ordered Hf0.5Ti0.5Si2(001) surface (C2/m), d_slab = 14.5 Å by PET-MAD-S 1.6 (machine-learned potential) → surface energy 1.88 J/m²
K2ZnS2O6 (R-3m) by PW91 → electron effective mass 0.54 m_e